Calculated properties

harmonic transition-state theory on optB88-vdW//rev-vdW-DF2 run on reaction Mo(PhEt)2* + O* → Mo(cyclo[C(CHCH3)CHCHCHCHCH])(PhEt)* + OH* on Mo(321), PhEt: ethylbenzene (remark: the same calculation in rev-vdW-DF2 missed its lab check on barriers; close to its periodic image, so may depend on the cell's size; the barrier may be too low, as DFT didn't follow the whole path) finished: log10 of the site-normalized backward rate constant in s⁻¹ at unit coverages, 300 °C = 2.7
harmonic transition-state theory on RPBE//rev-vdW-DF2 run on the reaction RuO4* → RuO3* + O* on Ru(0001) precovered with 7.9 CO per nm², 1.02 nm² cell finished: log10 of the site-normalized backward rate constant in s⁻¹ at unit coverages, 300 °C = 6.2, log10(reaction probability per collision from the gas) at 300 °C, site blocking by the layer ignored = -1.5
harmonic transition-state theory on optB88-vdW//rev-vdW-DF2 run on *MoOCl₄ + *SiI₃ → *MoOCl₃ + *SiClI₃ on Si-terminated tetragonal-phase MoSi₂(112) (remark: the same calculation in rev-vdW-DF2 missed its lab check on barriers; an adsorbate has partly split; the surface itself rearranges; a much lower path may exist) finished: log10 of the site-normalized backward rate constant in s⁻¹ at unit coverages, 300 °C = -9.5
harmonic transition-state theory on r²SCAN+rVV10//rev-vdW-DF2 run on the reaction SiBrI2* → SiBrI* + I* on Si/Ti-terminated C54-TiSi2(131) (axes a < b < c) (remark: the same calculation in rev-vdW-DF2 missed its lab check on barriers; a bond is so stretched that an adsorbate may be little more than its pieces) finished: log10 of the site-normalized backward rate constant in s⁻¹ at unit coverages, 300 °C = 0.3
harmonic transition-state theory on r²SCAN+rVV10//rev-vdW-DF2 run on the reaction SiI3CH2CHCH2* → SiI2CH2CHCH2* + I* on Co/Si-terminated CoSi(100) (remark: the same calculation in rev-vdW-DF2 missed its lab check on barriers; a pose with a barely broken bond is lower; the slab's lower magnetic state isn't used) finished: log10 of the site-normalized backward rate constant in s⁻¹ at unit coverages, 300 °C = -3.4
harmonic transition-state theory on optB88-vdW//rev-vdW-DF2 run on the reaction TaCl5* + Al* → TaCl4* + AlCl* on Al-terminated Al3Ta(110) (remark: the same calculation in rev-vdW-DF2 missed its lab check on barriers; the program warned about an electronic state; a lower path, on which other bonds change too, may exist) finished: log10 of the site-normalized backward rate constant in s⁻¹ at unit coverages, 300 °C = -0.2
harmonic transition-state theory on r²SCAN+rVV10//rev-vdW-DF2 run on dissociation of H from adsorbed BH₂OC(CH₃)(CHC(CH₃)(O)), leaving BHOC(CH₃)(CHC(CH₃)(O))* with H* also adsorbed, at Rh(211) (remark: the same calculation in rev-vdW-DF2 missed its lab check on barriers; a bond is so stretched that an adsorbate may be little more than its pieces; the slab's lower magnetic state isn't used) finished: log10 of the site-normalized backward rate constant in s⁻¹ at unit coverages, 300 °C = 7.4